Simulation summary

Cu3ScO6 (space group Cmmm) / r²SCAN (remark: without LO-TO splitting) / ω_max(Γ): 686 1/cm
gamma′-Fe4N (space group Pm-3m) / r²SCAN (remark: without LO-TO splitting) / ω_max(Γ): 708 1/cm
Au2BaTe2S6 (space group P-1) / r2SCAN+rVV10 (remark: without LO-TO splitting) / ω_max(Γ): 365 1/cm
Mg2ZnSeS2 (space group Cmc21) / r²SCAN (remark: without LO-TO splitting) / ω_max(Γ): 345 1/cm
CoCa2SrF8 (space group P2/m) / r2SCAN+U (remark: without LO-TO splitting) / ω_max(Γ): 414 1/cm
Ca8N4Se (space group F-43m) / r²SCAN (remark: without LO-TO splitting) / ω_max(Γ): 482 1/cm
Ba3TeO6 (space group R-3) / r²SCAN (remark: without LO-TO splitting) / ω_max(Γ): 698 1/cm
CdBaPF (space group P4/nmm) / r²SCAN (remark: without LO-TO splitting) / ω_max(Γ): 294 1/cm
InRh2La2 (space group P4/mbm) / r²SCAN (remark: without LO-TO splitting) / ω_max(Γ): 146 1/cm
zinc-blende CdSe (space group F-43m) / r2SCAN+rVV10 (remark: without LO-TO splitting) / ω_max(Γ): 168 1/cm [lab value: zone-centre TO phonon 169 cm⁻¹ (zincblende, 300 K)]
Ba2Cu2CrF12 (space group P-1) / PBEsol+U (remark: without LO-TO splitting) / ω_max(Γ): 621 1/cm
GaNiNd3S7 (space group P6_3) / r²SCAN (remark: without LO-TO splitting) / ω_max(Γ): 381 1/cm
SbS2 (space group C2/m) / r2SCAN+rVV10 (remark: without LO-TO splitting) / ω_max(Γ): 482 1/cm
PtFeSr4O8 (space group Cmmm) / r2SCAN+U (remark: without LO-TO splitting) / ω_max(Γ): 637 1/cm
CdBa2S3 (space group Pnma) / r2SCAN+rVV10 (remark: without LO-TO splitting) / ω_max(Γ): 301 1/cm
RbTaP2O8 (space group C2/m) / r²SCAN (remark: has imaginary modes; without LO-TO splitting) / ω_max(Γ): 1295 1/cm
Ga4GeSb2Se (space group I-42m) / r2SCAN+rVV10 (remark: without LO-TO splitting) / ω_max(Γ): 268 1/cm
Ta3SBr7 (space group Cm) / r2SCAN+rVV10 (remark: without LO-TO splitting) / ω_max(Γ): 423 1/cm
MgB4O7 (space group Cmcm) / r²SCAN (remark: without LO-TO splitting) / ω_max(Γ): 1202 1/cm
Sr3As2 (space group P-3m1) / r2SCAN+rVV10 (remark: without LO-TO splitting) / ω_max(Γ): 166 1/cm
TaCu2RbTe4 (space group Ama2) / r2SCAN+rVV10 (remark: without LO-TO splitting) / ω_max(Γ): 231 1/cm
PaCo2Ba2O6 (space group R-3m) / r2SCAN+U (remark: has imaginary modes; without LO-TO splitting) / ω_max(Γ): 751 1/cm
CuRhAsO6 (space group P-31c) / r²SCAN (remark: without LO-TO splitting) / ω_max(Γ): 665 1/cm
Ba2SeF2 (space group I4/mmm) / r2SCAN+rVV10 (remark: without LO-TO splitting) / ω_max(Γ): 275 1/cm